6H-perovskite Ba₃ZnSb₂O₉ was studied in r2SCAN meta-GGA, where its hydrostatic pressure coefficient of the energy gap equals 73.2 meV/GPa, its computed hydrostatic deformation potential of the gap (dE_g/dlnV) equals -8.44 eV, its computed direct band gap deformation potential ∂E_g,dir/∂ln V equals -8.44 eV and its bulk modulus equals 115 GPa.

Within r2SCAN+rVV10, gamma-Sr₂GeSe₄ is found to have a hydrostatic pressure coefficient of the energy gap of -35.7 meV/GPa, a computed hydrostatic deformation potential of the gap (dE_g/dlnV) of 1.18 eV, a computed direct band gap deformation potential ∂E_g,dir/∂ln V of 1.18 eV and a bulk modulus of 33.0 GPa.

Within r2SCAN+rVV10, monoclinic CsInI₄ in No. 14 is found to have a hydrostatic pressure coefficient of the energy gap of -111 meV/GPa, a computed hydrostatic deformation potential of the gap (dE_g/dlnV) of 1.15 eV, a computed direct band gap deformation potential ∂E_g,dir/∂ln V of 1.34 eV and a bulk modulus of 10.3 GPa.

Within r2SCAN+U, cubic manganese fluorotitanate (MnTiF₆) in No. 225 is found to have a hydrostatic pressure coefficient of the energy gap of -89.4 meV/GPa, a computed hydrostatic deformation potential of the gap (dE_g/dlnV) of 7.21 eV, a computed direct band gap deformation potential ∂E_g,dir/∂ln V of 7.17 eV, a logarithmic derivative of the magnetic moment with respect to volume of 0.06 and a bulk modulus of 80.6 GPa.

Within r2SCAN meta-GGA, orthorhombic LiNiN in No. 26 is found to have a hydrostatic pressure coefficient of the energy gap of -76.3 meV/GPa, a computed hydrostatic deformation potential of the gap (dE_g/dlnV) of 2.67 eV, a logarithmic derivative of the magnetic moment with respect to volume of 0.46 and a bulk modulus of 35.0 GPa.

tetragonal argentic fluoride (AgF₂) in No. 140 was studied in r2SCAN meta-GGA, where its hydrostatic pressure coefficient of the energy gap equals -39.3 meV/GPa, its computed hydrostatic deformation potential of the gap (dE_g/dlnV) equals 2.46 eV, its computed direct band gap deformation potential ∂E_g,dir/∂ln V equals 2.51 eV and its bulk modulus equals 62.7 GPa.

Ba2Mn2Sb2O in P63/mmc was studied in r2SCAN+rVV10, where its hydrostatic pressure coefficient of the energy gap equals -17.7 meV/GPa, its computed hydrostatic deformation potential of the gap (dE_g/dlnV) equals 0.86 eV, its computed direct band gap deformation potential ∂E_g,dir/∂ln V equals -0.43 eV, its logarithmic derivative of the magnetic moment with respect to volume equals 0.15 and its bulk modulus equals 48.9 GPa.

Within r2SCAN+rVV10, monoclinic InRuF₆ in No. 12 is found to have a hydrostatic pressure coefficient of the energy gap of -8.7 meV/GPa, a computed hydrostatic deformation potential of the gap (dE_g/dlnV) of 0.34 eV, a computed direct band gap deformation potential ∂E_g,dir/∂ln V of 0.19 eV, a logarithmic derivative of the magnetic moment with respect to volume of 0.11 and a bulk modulus of 39.7 GPa.

CuSc5S8 in F-43m was studied in r2SCAN meta-GGA, where its hydrostatic pressure coefficient of the energy gap equals -7.5 meV/GPa, its computed hydrostatic deformation potential of the gap (dE_g/dlnV) equals 0.60 eV, its computed direct band gap deformation potential ∂E_g,dir/∂ln V equals 0.60 eV and its bulk modulus equals 79.8 GPa.

rhombohedral KCr₃(SO₄)₂(OH)₆ in No. 166 was studied in r2SCAN+U, where its hydrostatic pressure coefficient of the energy gap equals 3.0 meV/GPa, its computed hydrostatic deformation potential of the gap (dE_g/dlnV) equals -0.15 eV, its computed direct band gap deformation potential ∂E_g,dir/∂ln V equals -0.22 eV, its logarithmic derivative of the magnetic moment with respect to volume equals 0.08 and its bulk modulus equals 51.1 GPa.

Within r2SCAN meta-GGA, SrAuF6 in C2/m is found to have a hydrostatic pressure coefficient of the energy gap of -36.4 meV/GPa, a computed hydrostatic deformation potential of the gap (dE_g/dlnV) of 1.60 eV, a computed direct band gap deformation potential ∂E_g,dir/∂ln V of 1.45 eV, a logarithmic derivative of the magnetic moment with respect to volume of 0.16 and a bulk modulus of 43.9 GPa.

Within r2SCAN meta-GGA, BaIn2HfF8 in P2/m is found to have a hydrostatic pressure coefficient of the energy gap of -34.6 meV/GPa, a computed hydrostatic deformation potential of the gap (dE_g/dlnV) of 0.95 eV, a computed direct band gap deformation potential ∂E_g,dir/∂ln V of 0.29 eV and a bulk modulus of 27.4 GPa.

Within r2SCAN+rVV10, triclinic Tl₂GeSe₃ in No. 2 is found to have a hydrostatic pressure coefficient of the energy gap of -118 meV/GPa, a computed hydrostatic deformation potential of the gap (dE_g/dlnV) of 2.51 eV, a computed direct band gap deformation potential ∂E_g,dir/∂ln V of 3.11 eV and a bulk modulus of 21.2 GPa.

chalcopyrite AgAlS2 in I-42d was studied in r2SCAN meta-GGA, where its hydrostatic pressure coefficient of the energy gap equals 52.6 meV/GPa, its computed hydrostatic deformation potential of the gap (dE_g/dlnV) equals -3.70 eV, its computed direct band gap deformation potential ∂E_g,dir/∂ln V equals -3.29 eV and its bulk modulus equals 70.3 GPa.

rhombohedral RbScO₂ in No. 166 was studied in r2SCAN meta-GGA, where its hydrostatic pressure coefficient of the energy gap equals 9.7 meV/GPa, its computed hydrostatic deformation potential of the gap (dE_g/dlnV) equals -1.03 eV, its computed direct band gap deformation potential ∂E_g,dir/∂ln V equals -0.88 eV and its bulk modulus equals 106 GPa.

Within r2SCAN meta-GGA, monoclinic pentasodium triphosphate (Na₅P₃O₁₀) in No. 15 is found to have a hydrostatic pressure coefficient of the energy gap of 87.7 meV/GPa, a computed hydrostatic deformation potential of the gap (dE_g/dlnV) of -4.29 eV, a computed direct band gap deformation potential ∂E_g,dir/∂ln V of -4.35 eV and a bulk modulus of 48.9 GPa.

triclinic C₈H₁₀F₃N₃O₃ in No. 2 was studied in r2SCAN+rVV10, where its hydrostatic pressure coefficient of the energy gap equals -135 meV/GPa, its computed hydrostatic deformation potential of the gap (dE_g/dlnV) equals 1.69 eV, its computed direct band gap deformation potential ∂E_g,dir/∂ln V equals 1.71 eV and its bulk modulus equals 12.5 GPa.

Within r2SCAN+rVV10, triclinic C₇H₇N₂NdO₈ in No. 2 (remark: 4f levels left out) is found to have a hydrostatic pressure coefficient of the energy gap of 27.1 meV/GPa, a computed hydrostatic deformation potential of the gap (dE_g/dlnV) of -0.72 eV, a computed direct band gap deformation potential ∂E_g,dir/∂ln V of -0.74 eV and a bulk modulus of 26.7 GPa.

Within r2SCAN+rVV10, tetragonal MgAl₂Se₄ in No. 121 is found to have a hydrostatic pressure coefficient of the energy gap of 88.7 meV/GPa, a computed hydrostatic deformation potential of the gap (dE_g/dlnV) of -3.73 eV, a computed direct band gap deformation potential ∂E_g,dir/∂ln V of -3.31 eV and a bulk modulus of 42.0 GPa.

monoclinic AsS₂ in No. 12 was studied in r2SCAN+rVV10, where its hydrostatic pressure coefficient of the energy gap equals 18.6 meV/GPa, its computed hydrostatic deformation potential of the gap (dE_g/dlnV) equals -0.43 eV, its computed direct band gap deformation potential ∂E_g,dir/∂ln V equals 2.58 eV and its bulk modulus equals 23.1 GPa.

Within r2SCAN+U, monoclinic Zn₂CrTa₂O₈ in No. 15 is found to have a hydrostatic pressure coefficient of the energy gap of -42.8 meV/GPa, a computed hydrostatic deformation potential of the gap (dE_g/dlnV) of 5.84 eV, a computed direct band gap deformation potential ∂E_g,dir/∂ln V of 5.83 eV, a logarithmic derivative of the magnetic moment with respect to volume of 0.21 and a bulk modulus of 136 GPa.

Within r2SCAN meta-GGA, tetragonal Rb₂SrV₄O₁₂ in No. 125 is found to have a hydrostatic pressure coefficient of the energy gap of 45.1 meV/GPa, a computed hydrostatic deformation potential of the gap (dE_g/dlnV) of -2.00 eV, a computed direct band gap deformation potential ∂E_g,dir/∂ln V of -2.00 eV and a bulk modulus of 44.5 GPa.

GaTaO4 in Pbcn was studied in r2SCAN meta-GGA, where its hydrostatic pressure coefficient of the energy gap equals 16.2 meV/GPa, its computed hydrostatic deformation potential of the gap (dE_g/dlnV) equals -4.08 eV, its computed direct band gap deformation potential ∂E_g,dir/∂ln V equals -3.42 eV and its bulk modulus equals 252 GPa.

Within r2SCAN+rVV10, tetragonal AgMn₂InSe₄ in No. 121 is found to have a hydrostatic pressure coefficient of the energy gap of 38.5 meV/GPa, a computed hydrostatic deformation potential of the gap (dE_g/dlnV) of -2.09 eV, a computed direct band gap deformation potential ∂E_g,dir/∂ln V of -2.09 eV, a logarithmic derivative of the magnetic moment with respect to volume of 0.21 and a bulk modulus of 54.3 GPa.